Simulation summary

vacuum-separated HfO2 (011) slab containing 8 cation planes and constructed from the non-centrosymmetric orthorhombic structure (space group Pca2_1), polar axis c, bare, faces named by its polarization as cut / r2SCAN+rVV10 (remark: not checked against measurements; the film left that phase as it relaxed, and what it became depends on the search) / mean Bader charge of the cations in cation layer 7 from the face the polarization points toward 2.63 e / mean Bader charge of the cations in cation layer 8 from the face the polarization points toward 2.61 e
vacuum-separated Hf0.5Zr0.5O2 (011) slab containing 8 cation planes and constructed from the non-centrosymmetric orthorhombic structure (space group Pca2_1), polar axis c, Hf and Zr in alternate planes, with 1 H2O taken up on each face per 37 Å² cell / r2SCAN+rVV10 (remark: not checked against measurements; it may have no barrier to the lower form; only metastable) / mean Bader charge of the cations in cation layer 7 from the face the polarization points toward 2.66 e / mean Bader charge of the cations in cation layer 8 from the face the polarization points toward 2.65 e